Simulation summary

cubic Mn3Co4Ge (Im-3m, #229), double counting: fixed, bands: r2scan, kelvin: 600, wavelength: 5000
functional: r²SCAN+DMFT at 600 K with a fixed double counting
calculated paramagnetic-state gap in the dynamical mean-field theory calculation of optical properties: 0.0 eV
5000 nm optical reflectivity within DMFT: 81 %
DMFT absorption coefficient at 5000 nm: 23.6 per μm
optical spectral weight ratio SW_DMFT/SW_band (0.5 eV cutoff): 39 %
solar absorptance α_s of a planar surface (DMFT): 36.8 %
DMFT-calculated visible light transmission (VLT) through a 10 nm metal layer: 19 %

orthorhombic MnFe2Ga3 (Cmmm, #65), double counting: fixed, bands: pbesol, kelvin: 600, wavelength: 5000
functional: PBEsol+DMFT at 600 K with a fixed double counting
calculated paramagnetic-state gap in the dynamical mean-field theory calculation of optical properties: 0.0 eV
5000 nm optical reflectivity within DMFT: 82 %
DMFT absorption coefficient at 5000 nm: 24.7 per μm
optical spectral weight ratio SW_DMFT/SW_band (0.5 eV cutoff): 43 %
DMFT solar absorptance of a flat metal surface: 44.2 %
DMFT-calculated visible light transmission (VLT) through a 10 nm metal layer: 24 %

monoclinic In2V2O7 (C2/m, #12), double counting: fixed, bands: r2scan, kelvin: 600, wavelength: 633
functional: r²SCAN+DMFT at 600 K with no U on the anions and a fixed double counting
remark: as a metal, which may be false
calculated paramagnetic-state gap in the dynamical mean-field theory calculation of optical properties: 0.0 eV
633 nm optical reflectivity within DMFT: 13 %
DMFT absorption coefficient at 633 nm: 7.0 per μm
optical spectral weight ratio SW_DMFT/SW_band (0.5 eV cutoff): 53 %
DMFT solar absorptance of a flat metal surface: 82 %
DMFT-calculated visible light transmission (VLT) through a 10 nm metal layer: 85 %

K2NiF4-type Sr2FeO4, j: 1.15, double counting: following, bands: r2scan, kelvin: 600, wavelength: 633
functional: r²SCAN+DMFT at 600 K with J = 1.15 eV and no U on the anions
calculated paramagnetic-state gap in the dynamical mean-field theory calculation of optical properties: 0.0 eV
633 nm optical reflectivity within DMFT: 12 %
DMFT absorption coefficient at 633 nm: 6.8 per μm
optical spectral weight ratio SW_DMFT/SW_band (0.5 eV cutoff): 45 %
DMFT solar absorptance of a flat metal surface: 79 %
DMFT-calculated visible light transmission (VLT) through a 10 nm metal layer: 82.1 %

τ-manganese aluminum (P4/mmm, #123), double counting: fixed, bands: r2scan, kelvin: 600, wavelength: 5000
functional: r²SCAN+DMFT at 600 K with a fixed double counting
calculated paramagnetic-state gap in the dynamical mean-field theory calculation of optical properties: 0.0 eV
5000 nm optical reflectivity within DMFT: 83 %
solar absorptance α_s of a planar surface (DMFT): 44.5 %

AlTi4N3 (P63/mmc), double counting: following, bands: r2scan, kelvin: 600, wavelength: 5000
functional: r²SCAN+DMFT at 600 K with no U on the anions
calculated paramagnetic-state gap in the dynamical mean-field theory calculation of optical properties: 0.0 eV
5000 nm optical reflectivity within DMFT: 75 %
DMFT absorption coefficient at 5000 nm: 17.4 per μm
optical spectral weight ratio SW_DMFT/SW_band (0.5 eV cutoff): 106 %
solar absorptance α_s of a planar surface (DMFT): 39.5 %
DMFT-calculated visible light transmission (VLT) through a 10 nm metal layer: 28 %
measured: AlTi4N3 (P63/mmc): band gap 0 eV (a metal, no gap)

cubic TiMn (Pm-3m, #221)
functional: r²SCAN+DMFT at 600 K with a fixed double counting
calculated paramagnetic-state gap in the dynamical mean-field theory calculation of optical properties: 0.0 eV
5000 nm optical reflectivity within DMFT: 95 %
solar absorptance α_s of a planar surface (DMFT): 39.4 %

MnOs (P-6m2), double counting: fixed, bands: r2scan, kelvin: 600, wavelength: 5000
functional: r²SCAN+DMFT at 600 K with a fixed double counting
calculated paramagnetic-state gap in the dynamical mean-field theory calculation of optical properties: 0.0 eV
5000 nm optical reflectivity within DMFT: 93 %
DMFT absorption coefficient at 5000 nm: 49.2 per μm
optical spectral weight ratio SW_DMFT/SW_band (0.5 eV cutoff): 84 %
solar absorptance α_s of a planar surface (DMFT): 29.7 %
DMFT-calculated visible light transmission (VLT) through a 10 nm metal layer: 9 %

L10 MnGa (P4/mmm), double counting: fixed, kelvin: 600, wavelength: 300
functional: r²SCAN+DMFT at 600 K with a fixed double counting
calculated paramagnetic-state gap in the dynamical mean-field theory calculation of optical properties: 0.0 eV
300 nm optical reflectivity within DMFT: 51 %
DMFT absorption coefficient at 300 nm: 120.2 per μm
optical spectral weight ratio SW_DMFT/SW_band (0.5 eV cutoff): 37 %
DMFT solar absorptance of a flat metal surface: 44 %
DMFT-calculated visible light transmission (VLT) through a 10 nm metal layer: 22 %

MnSn2 (I4/mcm), j: 0.2, double counting: fixed, bands: r2scan, kelvin: 600, wavelength: 5000
functional: r²SCAN+DMFT at 600 K with J = 0.2 eV and a fixed double counting
calculated paramagnetic-state gap in the dynamical mean-field theory calculation of optical properties: 0.0 eV
5000 nm optical reflectivity within DMFT: 83 %
DMFT absorption coefficient at 5000 nm: 27.1 per μm
optical spectral weight ratio SW_DMFT/SW_band (0.5 eV cutoff): 90 %
DMFT solar absorptance of a flat metal surface: 39 %
DMFT-calculated visible light transmission (VLT) through a 10 nm metal layer: 11 %

rhombohedral Ti8N5 (R-3m, #166), double counting: following, bands: r2scan, kelvin: 600, wavelength: 5000
functional: r²SCAN+DMFT at 600 K with no U on the anions
calculated paramagnetic-state gap in the dynamical mean-field theory calculation of optical properties: 0.0 eV
5000 nm optical reflectivity within DMFT: 87 %
DMFT absorption coefficient at 5000 nm: 29.0 per μm
optical spectral weight ratio SW_DMFT/SW_band (0.5 eV cutoff): 95 %
solar absorptance α_s of a planar surface (DMFT): 41.6 %
DMFT-calculated visible light transmission (VLT) through a 10 nm metal layer: 23 %

Sc2Ti2N3 (I4/mmm), double counting: following, bands: r2scan, kelvin: 600, wavelength: 633
functional: r²SCAN+DMFT at 600 K with no U on the anions
calculated paramagnetic-state gap in the dynamical mean-field theory calculation of optical properties: 0.0 eV
633 nm optical reflectivity within DMFT: 47 %
DMFT absorption coefficient at 633 nm: 46.9 per μm
optical spectral weight ratio SW_DMFT/SW_band (0.5 eV cutoff): 92 %
DMFT solar absorptance of a flat metal surface: 51 %
light transmittance τ_v (10 nm film, DMFT): 41.3 %

tetragonal Mn4Fe2Ga3 (I4/mmm, #139), double counting: fixed, bands: r2scan, kelvin: 600, wavelength: 5000
functional: r²SCAN+DMFT at 600 K with a fixed double counting
calculated paramagnetic-state gap in the dynamical mean-field theory calculation of optical properties: 0.0 eV
5000 nm optical reflectivity within DMFT: 81 %
DMFT absorption coefficient at 5000 nm: 23.4 per μm
optical spectral weight ratio SW_DMFT/SW_band (0.5 eV cutoff): 75 %
solar absorptance α_s of a planar surface (DMFT): 42.5 %
DMFT-calculated visible light transmission (VLT) through a 10 nm metal layer: 23 %

rhombohedral CoAl3O6 (R3, #146), j: 0.6, double counting: following, bands: pbesol, kelvin: 600, wavelength: 633
functional: PBEsol+DMFT at 600 K with J = 0.6 eV and no U on the anions
calculated paramagnetic-state gap in the dynamical mean-field theory calculation of optical properties: 2.0 eV
633 nm optical reflectivity within DMFT: 17 %
DMFT absorption coefficient at 633 nm: 0.0 per μm
photon energy at which an insulator's DMFT absorption coefficient reaches 5 μm⁻¹: 2.2 eV
DMFT solar absorptance of an insulating film 200 nm thick: 22.2 %

tetragonal Ti4CrBi2 (I4/mcm, #140), double counting: fixed, kelvin: 600, wavelength: 365
functional: r²SCAN+DMFT at 600 K with a fixed double counting
calculated paramagnetic-state gap in the dynamical mean-field theory calculation of optical properties: 0.0 eV
365 nm optical reflectivity within DMFT: 53 %
DMFT absorption coefficient at 365 nm: 106.2 per μm
optical spectral weight ratio SW_DMFT/SW_band (0.5 eV cutoff): 104 %
DMFT solar absorptance of a flat metal surface: 45 %
DMFT-calculated visible light transmission (VLT) through a 10 nm metal layer: 20 %

triclinic tetravanadium heptoxide (V4O7) (P-1, #2), double counting: fixed, bands: r2scan, kelvin: 600, wavelength: 633
functional: r²SCAN+DMFT at 600 K with no U on the anions and a fixed double counting
remark: as a metal, which may be false
calculated paramagnetic-state gap in the dynamical mean-field theory calculation of optical properties: 0.0 eV
633 nm optical reflectivity within DMFT: 14 %
DMFT absorption coefficient at 633 nm: 14.4 per μm
optical spectral weight ratio SW_DMFT/SW_band (0.5 eV cutoff): 44 %
DMFT solar absorptance of a flat metal surface: 69 %
DMFT-calculated visible light transmission (VLT) through a 10 nm metal layer: 77 %
measured: V4O7 (P-1): band gap 0.15 eV

cubic ZnMn2Te4 (Fd-3m, #227), double counting: following, bands: r2scan, kelvin: 600, wavelength: 5000
functional: r²SCAN+DMFT at 600 K with no U on the anions
calculated paramagnetic-state gap in the dynamical mean-field theory calculation of optical properties: 0.0 eV
5000 nm optical reflectivity within DMFT: 78 %
DMFT absorption coefficient at 5000 nm: 19.2 per μm
optical spectral weight ratio SW_DMFT/SW_band (0.5 eV cutoff): 83 %
DMFT solar absorptance of a flat metal surface: 65.9 %
DMFT-calculated visible light transmission (VLT) through a 10 nm metal layer: 52 %

TbHoFe4 (F-43m), j: 1.1, double counting: fixed, bands: r2scan, kelvin: 600, wavelength: 5000
functional: r²SCAN+DMFT at 600 K with J = 1.1 eV and a fixed double counting
remark: 4f levels left out
calculated paramagnetic-state gap in the dynamical mean-field theory calculation of optical properties: 0.0 eV
5000 nm optical reflectivity within DMFT: 84 %
DMFT absorption coefficient at 5000 nm: 27.8 per μm
optical spectral weight ratio SW_DMFT/SW_band (0.5 eV cutoff): 99 %
DMFT solar absorptance of a flat metal surface: 36.3 %
DMFT-calculated visible light transmission (VLT) through a 10 nm metal layer: 20 %

tetragonal ScTi4N4 (I4/m, #87), double counting: following, bands: r2scan, kelvin: 600, wavelength: 5000
functional: r²SCAN+DMFT at 600 K with no U on the anions
calculated paramagnetic-state gap in the dynamical mean-field theory calculation of optical properties: 0.0 eV
5000 nm optical reflectivity within DMFT: 88 %
DMFT absorption coefficient at 5000 nm: 33.6 per μm
optical spectral weight ratio SW_DMFT/SW_band (0.5 eV cutoff): 96 %
solar absorptance α_s of a planar surface (DMFT): 37.9 %
DMFT-calculated visible light transmission (VLT) through a 10 nm metal layer: 34 %

orthorhombic caesium ruthenate (Cs2RuO4) (Pnma, #62), double counting: following, bands: r2scan, kelvin: 1000, wavelength: 633
functional: r²SCAN+DMFT at 1000 K with a U on the anions
remark: as a metal, which may be false
calculated paramagnetic-state gap in the dynamical mean-field theory calculation of optical properties: 0.0 eV
633 nm optical reflectivity within DMFT: 10 %
DMFT absorption coefficient at 633 nm: 0.3 per μm
optical spectral weight ratio SW_DMFT/SW_band (0.5 eV cutoff): 10 %
DMFT solar absorptance of a flat metal surface: 90 %
DMFT-calculated visible light transmission (VLT) through a 10 nm metal layer: 96 %

tetragonal Fe4Ni5Zn (P4/mmm, #123), double counting: fixed, bands: r2scan, kelvin: 600, wavelength: 5000
functional: r²SCAN+DMFT at 600 K with a fixed double counting
calculated paramagnetic-state gap in the dynamical mean-field theory calculation of optical properties: 0.0 eV
5000 nm optical reflectivity within DMFT: 86 %
DMFT absorption coefficient at 5000 nm: 32.8 per μm
optical spectral weight ratio SW_DMFT/SW_band (0.5 eV cutoff): 56 %
solar absorptance α_s of a planar surface (DMFT): 30.7 %
DMFT-calculated visible light transmission (VLT) through a 10 nm metal layer: 23 %

orthorhombic La3Fe (Pnma, #62), double counting: fixed, bands: r2scan, kelvin: 600, wavelength: 5000
functional: r²SCAN+DMFT at 600 K with a fixed double counting
calculated paramagnetic-state gap in the dynamical mean-field theory calculation of optical properties: 0.0 eV
5000 nm optical reflectivity within DMFT: 79 %
DMFT absorption coefficient at 5000 nm: 21.8 per μm
optical spectral weight ratio SW_DMFT/SW_band (0.5 eV cutoff): 101 %
solar absorptance α_s of a planar surface (DMFT): 36.6 %
DMFT-calculated visible light transmission (VLT) through a 10 nm metal layer: 20 %

monoclinic CuVO(SeO3)2 (P2_1/c, #14), double counting: fixed, bands: r2scan, kelvin: 600, wavelength: 633
functional: r²SCAN+DMFT at 600 K with no U on the anions and a fixed double counting
remark: as a metal, which may be false
calculated paramagnetic-state gap in the dynamical mean-field theory calculation of optical properties: 0.0 eV
633 nm optical reflectivity within DMFT: 15 %
DMFT absorption coefficient at 633 nm: 4.8 per μm
optical spectral weight ratio SW_DMFT/SW_band (0.5 eV cutoff): 63 %
DMFT solar absorptance of a flat metal surface: 86 %
DMFT-calculated visible light transmission (VLT) through a 10 nm metal layer: 85 %

Fe2O(BO3) (P21/c), u: 4.0, double counting: following, bands: pbesol, kelvin: 600, wavelength: 633
functional: PBEsol+DMFT at 600 K with U = 4 eV and no U on the anions
remark: with a gap that is probably too wide
calculated paramagnetic-state gap in the dynamical mean-field theory calculation of optical properties: 1.7 eV
633 nm optical reflectivity within DMFT: 13 %
DMFT absorption coefficient at 633 nm: 1.0 per μm
photon energy at which an insulator's DMFT absorption coefficient reaches 5 μm⁻¹: 2.6 eV
DMFT solar absorptance of an insulating film 200 nm thick: 21 %